Calculated properties

[r2SCAN + harmonic transition-state theory] Ag [Fm-3m], C migration by the interstitial mechanism, under 1 bar each of CH4 and H2, as if the solution stayed dilute and no compound formed (remark: this method missed its lab check on diffusivities): log10 P (permeability in atoms/m/s, T = 100 °C) = -51.0, log10 P (permeability in atoms/m/s, T = 400 °C) = -15.3, log10 P (permeability in atoms/m/s, T = 800 °C) = 1.5
[r2SCAN + harmonic transition-state theory] titanium [P63/mmc], Ar interstitial migration, along the easiest direction in the (001) plane, Ar gas at 1 bar, solution kept dilute, compounds not allowed to form (remark: not checked against measurements): log10 P (permeability in atoms/m/s, T = 100 °C) = -79.5, log10 P (permeability in atoms/m/s, T = 400 °C) = -36.9, log10 P (permeability in atoms/m/s, T = 800 °C) = -17.0